Computed values

Compound	Symmetry	System	Method	Result
BaIn2S2Se2	Cccm	P substitutional on S, substitution level 1/8	hybrid DFT (HSE06)	lattice parameter a 6.729 Å; lattice parameter b 11.35 Å; c-axis lattice parameter 11.20 Å; average distance from the dopant site to its 2 nearest neighbors 2.545 Å; per-atom volume change ΔV/V_0 0.296 %
Sr3Ga2As4	C2/c	-	DFT (r2SCAN)	lattice parameter a 13.55 Å; lattice parameter b 10.52 Å; c-axis lattice parameter 6.838 Å
Ga5AlN4As2	Cm	Sb substituting for N (site 2 of 4), 1 in 12	DFT (r2SCAN)	lattice parameter a 13.08 Å; lattice parameter b 3.513 Å; c-axis lattice parameter 8.251 Å; average distance from the dopant site to its 4 nearest neighbors 2.529 Å; per-atom volume change ΔV/V_0 5.309 %
Zr2WMoS8	Pm	Ta substituting for Zr (site 2 of 2), 1 in 8	r2SCAN+D3(BJ)	lattice parameter a 5.865 Å; lattice parameter b 3.324 Å; c-axis lattice parameter 12.28 Å; average distance from the dopant site to its 6 nearest neighbors 2.465 Å; per-atom volume change ΔV/V_0 -0.742 %